| compound | symmetry | system | method | net spin magnetic moment per cell [μ_B] | largest local spin magnetic moment μ_spin [μ_B] |
|---|---|---|---|---|---|
| rhombohedral AlGaMgO4 | R3m, #160 | nitrogen substituting for oxygen (NO) (next to 1 Ga and 3 Mg), with 25% nitrogen | WC | 1 | 0.733 |